Simulation summary

Task: estimate the LAK result for tetragonal TiTaSi2 in P4/mmm, tetragonal (in the TiTaAl2 lattice).
Answer: density of states within about 0.2 eV of the Fermi level 0.554 states/eV per atom

Q: What does optB88-vdW give for WSi in Pm-3m?
A: The density of states within about 0.2 eV of the Fermi level is 1.076 states/eV per atom and the mean Fermi velocity is 4.526 10⁵ m/s.

Q: What does PBEsol give for D022 TiAl3 in I4/mmm (at 6 GPa)?
A: The volume is 14.8 Å³ per atom.

Q: What does PBEsol give for rhombohedral diyttrium carbide in R-3m, rhombohedral (+3% (0001) biaxial strain)?
A: The density of states within about 0.2 eV of the Fermi level is 1.026 states/eV per atom, the mean Fermi velocity is 1.991 10⁵ m/s, the Drude plasma energy (mean over directions) is 2.282 eV, the Drude plasma energy (in the basal plane) is 2.583 eV, the Drude plasma energy (along c) is 1.509 eV and the resistivity times mean free path, ρλ (mean over directions) is 18.98 10⁻¹⁶ Ω m².

Q: What does MACE-MPA-0 (machine-learned potential) give for rhombohedral TiMoN in R3m, rhombohedral?
A: The formation energy is -0.83 eV per atom.

Task: estimate the PW91 result for hexagonal LaPd2 in P6/mmm, hexagonal.
Answer: formation energy -0.75 eV per atom

Task: estimate the PBEsol result for cubic NbRh3 in Pm-3m, cubic (in the HfRh3 lattice).
Answer: phonon-limited resistivity at 300 K 9.8 μΩ cm

Task: estimate the RPBE result for cubic ZrOs in Pm-3m, cubic.
Answer: density of states within about 0.2 eV of the Fermi level 0.197 states/eV per atom, mean Fermi velocity 8.918 10⁵ m/s, Drude plasma energy (mean over directions) 4.720 eV and resistivity times mean free path, ρλ (mean over directions) 19.31 10⁻¹⁶ Ω m²